Computed values

* elementary step N$_{2}$O* → N$_{2}$* + O* on CO-covered Mo(110) with 10.7 preadsorbed CO per nm², surface cell area 1.12 nm²: rev-vdW-DF2 (remark: the layer rearranges into a higher form than its reference, and a lower one may exist) breaking N-O bond distance at the TS 1.65 angstrom, magnitude of the imaginary vibrational wavenumber at the saddle point, slab kept rigid 389 cm-1, net Bader charge of the adsorbate at the transition state -1.47 e, ZPE correction to the forward barrier -0.03 eV
* reaction Ir(MeCp)(cod)* → Ir(cyclo[CCH2CH2CHCHCH2CH2CH])(MeCp)* + H* on Ir(211) precovered with 7.7 O per nm², 1.82 nm² cell, cod: 1,5-cyclooctadiene: harmonic transition-state theory on r2SCAN+rVV10//rev-vdW-DF2 (remark: the same calculation in rev-vdW-DF2 missed its lab check on clean surfaces' barriers; an adsorbed state may be short-lived; may be too fast, as any rise to the separated fragments isn't counted) lg(k$_{fwd}$/s⁻¹) at 200 °C -3.7, lg(k$_{fwd}$/s⁻¹) at 300 °C -1.5, lg(k$_{fwd}$/s⁻¹) at 400 °C 0.2
* sapphire (aluminum(III) oxide), gallium-on-aluminum substitution neighboring an interstitial copper atom (Ga$_\text{Al}$–Cu$_\text{i}$), charge +2, spin 1/2, about C1 symmetry, nucleus: O with 4 Al at 1.90 to 2.10 Å and 1 Cu at 2.00 Å, 2.0 Å from the atom with the most spin: DD-PBE0 on HSE06 geometries isotropic ¹⁷O hyperfine constant A$_{iso}$ -17.7 MHz, A$_{dip}$(¹⁷O) (A∥ = A$_{iso}$ + 2A_dip) -7.96 MHz, electric quadrupole interaction constant eQV_zz/h of O-17 1.94 MHz, Voronoi spin population of the atom 0.036 electrons
* single boron atom on a pristine suspended single-layer 1H-WSe$_{2}$ membrane, at its deepest site: HSE06-D3(BJ) on r2SCAN+rVV10 geometries (remark: a lower site may be missing) total spin moment M$_{s}$ 1 μ_B, calculated E$_{g}$ at Γ (81-atom periodic sheet) 0.89 eV
* single Zn adatom on Si(100)-(2×1), with one OH and one H on each dimer, and every OH on the same side of the row: transition-state theory on PBEsol with r2SCAN+rVV10's prefactor (remark: the same calculation in r2SCAN+rVV10 missed its lab check on barriers; the adatom is only metastable, as it can react with the surface; the search for paths was incomplete; a saddle lies slightly off the traced path) hopping rate per path in the easiest direction at 25 °C 4.8e+09 s⁻¹, hopping rate per path in the easiest direction at 100 °C 2.2e+10 s⁻¹, hopping rate per path in the easiest direction at 250 °C 1.2e+11 s⁻¹, hopping rate per path in the easiest direction at 400 °C 3.2e+11 s⁻¹
* hexagonal niobium diboride (NbB$_{2}$) (space group P6/mmm), vanadium diffusion via vacancies, substitutional on the Nb site, paired with V_Nb: PBEsol on r2SCAN geometries (remark: the same calculation in r2SCAN missed its lab check) activation energy of diffusion at a fixed vacancy concentration 5.88 eV
* hexagonal gallium mononitride, chromium-on-gallium substitution (Cr$_\text{Ga}$), q = -1, S = 2, approx. C3v: HSE06 total spin population on the Cr atoms 3.61 electrons, total spin population on the Ga atoms 0.15 electrons, total spin population on the N atoms 0.23 electrons
* hexagonal elemental ruthenium (Ru) (space group P6$_{3}$/mmc), Zn randomly substituted for Ru, defect-to-lattice-site ratio 6.2:100: r2SCAN on PBEsol geometries N(E$_{F}$) 0.79 states/(eV atom)
* hexagonal niobium disilicide (NbSi$_{2}$) (space group P6$_{2}$22), C40-type, sheared along [$\bar{1}$2$\bar{1}$0] on the (0001) plane, remaining stresses relaxed to zero: PBEsol (remark: the same calculation in r2SCAN missed its lab check) τ$_{ideal}$ (true shear stress, first peak) 22.0 GPa
* Ga-Zn-O in the amorphous phase (Ga:Zn at. ratio 1:1), Zn atom (bonded to 4 O; to 3 O without the defect; 3.67 Å from the defect) at an O vacancy (charge 0; the missing O was bonded to 2 Ga and 1 Zn; nearest metals Ga at 1.5 Å, Ga at 1.7 Å, Ga at 3.5 Å, Ga at 3.6 Å and Zn at 3.6 Å): r2SCAN (remark: not checked against measurements; a learned potential made the glass; includes a lasting rearrangement of the glass; with the core hole its sign may differ) initial-state zinc 1s core-electron binding energy minus its mean value in the film without defects -0.08 eV, initial-state chemical shift of the Zn 1s XPS binding energy from the same atom's defect-free value -0.77 eV
* amorphous In-Ga-Zn-O (In:Ga:Zn = 4:1:1), O atom (neighbours In at 2.23 Å (which has 6 O), In at 2.23 Å (6 O), In at 2.23 Å (6 O)), sample 7, generated by quenching, no defect introduced, smeared by 1 eV, energy axis anchored to the peak position measured for ZnO: r2SCAN with a full core hole (remark: such values missed their lab check; a learned potential made the glass) leading-edge position of the O K-edge XAS at σ$_{abs}$ = 0.25 Mb 530.90 eV, O K-edge XAS intensity-weighted average energy (IWAE, 528–548 eV) 537.66 eV, O K-edge XAS peak position (1st of 3 peaks) 532.7 eV, O K-edge absorption peak energy (2nd of 3 peaks) 535.5 eV, O K-edge XAS peak energy E$_{peak}$ (3rd of 3) 539.4 eV
* monolayer MoSe2, etch step F2(g) → 2 F (together on 1 Se) (F2 breaking its F-F bond), 1.51 nm² surface cell: rev-vdW-DF2//r2SCAN+rVV10 (remark: not checked against measurements) ΔE (separated reactants → product) -2.15 eV
* O vacancy transport along the (100) twin in m-HfO$_{2}$, net charge 0 e: PBEsol (remark: the same calculation in r2SCAN missed its lab check; not relaxed in its magnetic state) energy barrier to migration along [001] 1.63 eV, lowest activation energy for migration along the boundary minus that in the bulk -0.15 eV, migration barrier in the easiest direction minus the bulk's, plus the segregation energy -0.13 eV
* rhombohedral gallium sesquioxide (Ga$_{2}$O$_{3}$) (space group R$\bar{3}$c), corundum-type, [0001] tensile loading, remaining stresses kept at zero: r2SCAN ρv² of the slowest elastic wave at 10% elongation 14.5 GPa
* bare Ge(100), with buckled dimers (p(2×2)), C atom (bonded to H, 2 C and Ru; C-C 1.42 to 1.44 Å, C-Ru 2.20 Å; one of 4 alike) of intact adsorbed Ru(EtCp)2, coverage 0.78 per nm²: r2SCAN on r2SCAN+rVV10 geometries (remark: partly dissociated, with a bond stretched by over 18%) Bader effective charge of carbon in the ground state -0.15 e, final-state Bader charge of C, including the core-hole charge -1.21 e, increase in the adsorbate's Bader electron population with the core hole (an overestimate of the charge transfer) 0.49, spread of initial-state C 1s binding-energy shifts over like sites (maximum minus minimum) 0.24 eV
* one lead atom on free-standing monolayer 1H-TaS$_{2}$ with oxygen in place of one sulfur of the upper face: r2SCAN+rVV10 on rev-vdW-DF2 geometries (remark: this method missed its lab check; noisy, as this method makes the sheet falsely magnetic) binding strength at the deepest site, measured from the isolated atom (positive if bound) 3.64 eV, E$_{TS}$ (through-sheet penetration, free atom = 0) 1.55 eV, energy of the most strongly bound site measured from the adatom state on the pristine sheet -0.23 eV, transition-state energy for passing through the sheet, relative to an adatom on the pristine sheet 4.96 eV
* Rh in place of one Si atom 3.1 Å below the Si-terminated PtSi(011) surface, axes b < a < c: rev-vdW-DF2 (remark: this method missed its lab check on pure metals) substitutional formation energy E$_{form}$ (Rh supplied by solid rhodium, Si removed to solid silicon) 1.53 eV, segregation energy E$_{seg}$ with respect to the same type of site at a depth of 5.1 Å (negative if this site is favoured) -0.11 eV
* substitutional zirconium on an titanium site in a-Ru$_{50}$Ti$_{50}$, averaged over sites: PBEsol on r2SCAN geometries (remark: the same calculation in r2SCAN missed its lab check; a learned potential made the glass; some hops don't start from their lowest state; only 1 site gave a value; sites were chosen for an easy hop of the host's atom) vacancy-mechanism activation energy referenced to Ti self-diffusion, ΔE$_{m}$ − E$_{b}$ with E$_{b}$ positive for attraction -0.59 eV
* cubic gallium monoarsenide (GaAs) (space group F$\bar{4}$3m), Be_i at the As-terminated core of the 30° Shockley partial, Burgers vector 1/6⟨112⟩, line along ⟨110⟩, glide plane (111), core structure: glide set, with its core atoms paired along the line, one defect per 16.0 Å of line: dielectric-dependent r2SCAN hybrid on r2SCAN geometries (remark: the same calculation in r2SCAN missed its lab check in Si) E$_{b}$ to the dislocation (E$_{b}$ > 0 attractive), E$_{F}$ at midgap, q$_{core}$ = 0, q$_{bulk}$ = +2 2.05 eV
* the aqueous oxidation of the Si-Si bond of SiH(OH)-Si on an edge of a ten-atom cage cut from silicon and capped with H, as on a (100) face (a cluster model of silicon) by H2SO5, 3 further explicit waters, etchant at 1 mol/L, its parts already together, multistep oxidation: PBE0-D3(BJ)/SMD//B3LYP-D4 (remark: this method missed its lab check) Gibbs energy of activation at 25 °C taken as the largest increase from the reactants or any preceding minimum 91.0 kJ/mol, log10 k (Eyring, per bond, k in s⁻¹, 25 °C, 1 M preassociated etchant) -3.1
* bixbyite In2O3 (space group Ia-3), Ga on In's site next to interstitial O, charge +1, spin 1/2, on the In site with 6 O at a mean 2.19 Å, about C1 symmetry, nucleus: O with 1 Ga at 1.96 Å and 3 In at 2.18 to 2.29 Å, 2.57 Å from the atom with the most spin: DD-PBE0 on HSE06 geometries isotropic ¹⁷O hyperfine constant A$_{iso}$ -5.18 MHz, A$_{dip}$(¹⁷O) (A∥ = A$_{iso}$ + 2A_dip) -4.67 MHz, Voronoi spin population of the atom 0.025 electrons
* otherwise uncovered (11$\bar{2}$0) surface of InN, reaction Cl* + H* → HCl(g) (recombinative desorption) at two bonded surface atoms (In-Cl and N-H), 1.40 nm² surface cell: HSE06-D3(BJ)//r2SCAN+rVV10 (remark: not checked against measurements) energy change of reaction, final state = separated products 2.79 eV
* the reaction SiH2Cl2* → SiHCl2* + H* on Si-terminated TaSi2(10-12) precovered with 3.9 N(CH3)2 per nm², 1.53 nm² cell: optB88-vdW//rev-vdW-DF2 (remark: the same calculation in rev-vdW-DF2 missed its lab check on clean surfaces' barriers; the layer rearranges into a higher form than its reference, and a lower one may exist; getting through the layer probably has a higher barrier; it binds differently on the clean surface) difference in gas-referenced transition-state energy between the covered and clean surfaces (covered − clean) 0.60 eV
* substitutional germanium on an tantalum site in a-Ta$_{4}$N, averaged over sites: PBEsol on r2SCAN geometries (remark: not checked against measurements; a learned potential made the glass) substitutional formation energy referenced to bulk Ge and bulk Ta 0.45 eV
* α-cristobalite SiO$_{2}$(101) with a single-silanol density of 4.9 nm⁻², band of the Si-O stretch of OH bonded to Si (mixed with the rock of CH3 bonded to C; motion of the slab's own bonds; the higher in wavenumber of 2 such; 2 modes per cell) at the reacting site after the step O-SiMe3* + ZnEt2 → O-ZnEt* + SiMe3Et (earlier: SiMe3(NMe2) binds at O-H and loses NMe2 as HNMe2), cell area 1.6 nm²: rev-vdW-DF2 (remark: the product may have lower forms) avg. bond length (stretching bonds) 1.643 angstrom
* A-lanthanum sesquioxide, silicon-on-lanthanum substitution neighboring a zirconium-on-lanthanum substitution (Si$_\text{La}$–Zr$_\text{La}$), charge +1, spin 1/2, about Cs symmetry, nucleus: La with 7 O at 2.37 to 2.65 Å, 3.6 Å from the atom with the most spin, mean of 2 alike: r2SCAN on HSE06 geometries (remark: hardly checked against measurements for such a metal; this charge is never the stable one; the isotropic part lacks core polarization) isotropic HFCC for lanthanum-139 1.55 MHz, anisotropic ¹³⁹La hyperfine coupling constant b (A∥ = a + 2b) 4.32 MHz
* reaction AlBrI$_{3}$* → AlI$_{3}$* + Br* on Al-terminated D023-ZrAl$_{3}$(110): harmonic transition-state theory on optB88-vdW//rev-vdW-DF2 (remark: the same calculation in rev-vdW-DF2 missed its lab check on barriers; only an estimate, as no saddle converged; further bonds break past the saddle) lg(k$_{fwd}$/s⁻¹) at 200 °C 5.9, lg(k$_{fwd}$/s⁻¹) at 300 °C 7.1, lg(k$_{fwd}$/s⁻¹) at 400 °C 7.9, log10 of the site-normalized backward rate constant in s⁻¹ at unit coverages, 300 °C -2.4
* Si-H bond cleavage in Si(SiH$_{3}$)(SnH$_{3}$)(OH)-H (a cluster model of SiGeSn) by F⁻ in aqueous solution, 3 added explicit waters, c(etchant) = 1 mol/L, along the associative path: ωB97M-V/SMD//B3LYP-D4 (remark: this method missed its lab check) gas-phase electronic contribution to ΔG‡ at 25 °C -63.0 kJ/mol, implicit-solvent correction to the activation free energy at 25 °C 92.5 kJ/mol, ΔZPE‡ at 25 °C -2.6 kJ/mol, thermal enthalpy component of the free energy barrier at 25 °C -4.7 kJ/mol, activation entropy term −TΔS‡ at 25 °C 65.9 kJ/mol
* 2H-moly disulfide, sulfur vacancy defect neighboring an interstitial hydrogen atom (Vac$_\text{S}$–H$_\text{i}$), 2H polytype, at the measured lattice, charge +1, C3v symmetry, local vibrational mode: the highest of 2: r2SCAN fraction of the mode's kinetic energy localized on the defect's H atom 0.99, inclination to the c axis of the motion of the hydrogen atom in the defect 0 deg
* cubic elemental rhodium (Rh) (space group Fm$\bar{3}$m), cadmium diffusion via vacancies, substitutional on the Rh site, paired with V_Rh: RPBE on r2SCAN geometries (remark: the same calculation in r2SCAN missed its lab check on differences between solutes) diffusion activation energy at the equilibrium vacancy concentration 3.19 eV, activation energy of diffusion at a fixed vacancy concentration 1.44 eV
* gas-phase dissociative ionization e⁻ + PH(NEt2)2 → P(NEt2)2⁺ + H + 2 e⁻: ωB97M-V//ωB97X-D3(BJ) (remark: not checked against measurements) thermochemical threshold at 0 K 8.41 eV
* GeSe in non-crystalline form, reaction Ge-Se + H2 → Ge-H + H-Se of one molecule with one Ge-Se bond, one selected typical bond of 2.4 Å, first shell of 2 Se and 2 Ge around the attacked Ge and 2 Ge around the departing Se, whose bond angle is 96°: rev-vdW-DF2 on r2SCAN+rVV10 geometries (remark: the same calculation in r2SCAN+rVV10 missed its lab check on reaction energies; a learned potential made the glass) ΔE$_{r}$ with respect to the isolated gas molecule and the empty glass host (exothermic if < 0) 1.16 eV